Cu2In2Se3S (space group C2, No. 5), vacant Se site, 4c site at fractional coordinates (0.25, 0.24, 0.22), growth optimized for forming this defect by r2SCAN with HSE06 band edges => formation energy with Fermi level in mid gap 1.23 eV
cubic scandia, Mg substitutional on Sc adjacent to a vacant Sc site by hybrid DFT (HSE06) (remark: Mg_Sc–v_Sc(+2) can rearrange into a lower defect; the host may rearrange around Mg_Sc–v_Sc(+2); the host may rearrange around Mg_Sc(+1); the host may rearrange around v_Sc(+2); a lower state of v_Sc(+2) may be missing) => binding energy (positive if they attract) (Fermi level at the host's own trapped hole's level) 0.33 eV
Ni2GeSi (space group P21/m), (10-1) surface, ending in Ge over Si by DFT (r2SCAN) => outer atoms move out from slab middle (Ge) 0.00 Å
BiSbTe3 (space group P2/m, No. 10) by r2SCAN+rVV10 => calculated least direct gap with spin-orbit coupling 0.17 eV
Sr2RhTaO6 (space group I4/m, No. 87), interstitial H, growth conditions giving the lowest defect formation energy by r2SCAN with HSE06 band edges => formation energy with Fermi level in mid gap 1.41 eV
BaFeN2 (space group Cmce, No. 64), (010)-oriented surface, Fe termination above 2 N, from the bulk band edges by hybrid DFT (HSE06) => ionization potential 4.34 eV
Ag2InGaTe4 (space group I-4, No. 82), vacant Te site, growth conditions giving the lowest defect formation energy by r2SCAN+rVV10 with HSE06 band edges => formation energy with Fermi level in mid gap 1.90 eV
ZnGa2VO6 (space group C2/c, No. 15), (11-1)-oriented surface, ZnO termination above Ga by r2SCAN+U => moment within spheres of topmost atoms (V) 0.73 μB